MACE-MPA-0 (machine-learned potential) run on Mn2Fe5Ni7 (space group P4/mmm) finished: formation energy = -0.03 eV/atom
PBEsol run on Mg2SiO4 (space group Cmc21), Mn(Mg) (6-fold site), 1/12 substitution finished: theoretical widest gap near the Fermi level = 1.719 eV, theoretical gap between filled and empty levels = 1.719 eV; vs lab value: undoped Mg2SiO4 (forsterite, Pnma): band gap 8.7 eV (300 K, normal-incidence specular reflectance)
PBEsol+DMFT run on BaMnP2S8 (space group P-3), (11-20)-oriented surface, d_slab = 8.7 Å finished: largest lasting moment of a d shell in the paramagnet = 4.161 μB, largest instantaneous moment of a d shell = 4.256 μB
r2SCAN run on KSb4F13 (space group I-4), neutral V(F) (site 4 of 4), pure-element reservoirs, 36-atom supercell finished: formation energy = 4.72 eV